HSE06 hybrid DFT predicts that Rh(Si) in beta-silicon carbide (net spin 0 μB at charge +1 and 1 μB at charge 0) (remark: such barriers missed their lab check, and real ones can be far lower) has an electron capture barrier from Marcus theory (initial charge state +1) of 0.05 eV, a classical hole-capture energy barrier from the crossing of the configuration-coordinate curves, initial charge 0 of 1.86 eV and a Marcus hole-capture barrier, q = 0 of 1.51 eV. r2SCAN meta-GGA predicts that the (F(O) + Hᵢ) complex in HfZrO₄ (HZO) in Pc (on the O site with 1 Hf + 2 Zr neighbours at a mean 2.11 Å, net spin 1 μB at charge -1 and 0 μB at charge -2) (remark: one charge is never the lowest (negative U); one vibration describes it poorly; from an extrapolated curve; such barriers missed their lab check, and real ones can be far lower) has an electron capture barrier from Marcus theory (initial charge state -1) of 0.27 eV. HSE06 hybrid DFT predicts that Al on Si's site next to Si on N's site in β-Si3N4 in P63/m (on the N site with 3 Si neighbours at a mean 1.73 Å, net spin 0 μB at charge +2 and 1 μB at charge +1) (remark: it has rearranged away from the named sites; one charge is never the lowest (negative U); such barriers missed their lab check, and real ones can be far lower) has an electron capture barrier from Marcus theory (initial charge state +2) of 0.79 eV, a classical hole-capture energy barrier from the crossing of the configuration-coordinate curves, initial charge +1 of 0.01 eV and a Marcus hole-capture barrier, q = +1 of 0.01 eV. DD-r2SCAN gives the (P(Ge) + V(Ge)) complex in zinc-blende SiGe (an ordered alloy, net spin 0 μB at charge +1 and 1 μB at charge 0, in a metastable form at charge 0) (remark: the same atoms are lower as another defect; such barriers missed their lab check, and real ones can be far lower) an electron capture barrier from Marcus theory (initial charge state +1) of 1.21 eV, a classical hole-capture energy barrier from the crossing of the configuration-coordinate curves, initial charge 0 of 0.00 eV and a Marcus hole-capture barrier, q = 0 of 0.00 eV. DD-r2SCAN gives the (Sn(In) + V(In)) complex in bixbyite indium oxide (on the In site with 6 O neighbours at a mean 2.18 Å and the In site with 6 O neighbours at a mean 2.19 Å, net spin 1 μB at charge -1 and 0 μB at charge -2, in a metastable form at charge -2) (remark: one charge is never the lowest (negative U); the host also self-traps holes; such barriers missed their lab check, and real ones can be far lower) a Marcus hole-capture barrier, q = -2 of 0.25 eV. HISS predicts that In on Si's site next to Pt on Si's site in diamond cubic Si in Fd-3m (net spin 0 μB at charge +1 and 1 μB at charge 0) (remark: such barriers missed their lab check, and real ones can be far lower) has an electron capture barrier from Marcus theory (initial charge state +1) of 0.85 eV and a Marcus hole-capture barrier, q = 0 of 0.14 eV. r2SCAN meta-GGA gives the (C(As) + V(As)) complex in zinc-blende gallium arsenide in F4̄3m (net spin 0 μB at charge +2 and 1 μB at charge +1) (remark: one charge is never the lowest (negative U); other motions may carry the capture; such barriers missed their lab check, and real ones can be far lower) an electron capture barrier from Marcus theory (initial charge state +2) of 0.08 eV. HSE06 hybrid DFT gives C on O's site next to interstitial K in alpha-quartz SiO2 in P3221 (net spin 2 μB at charge +1 and 1 μB at charge 0, in a metastable form at charge +1) (remark: a lower electronic state was found; one vibration describes it poorly; such barriers missed their lab check, and real ones can be far lower) an electron capture barrier from Marcus theory (initial charge state +1) of 2.40 eV, a classical hole-capture energy barrier from the crossing of the configuration-coordinate curves, initial charge 0 of 0.04 eV and a Marcus hole-capture barrier, q = 0 of 0.03 eV.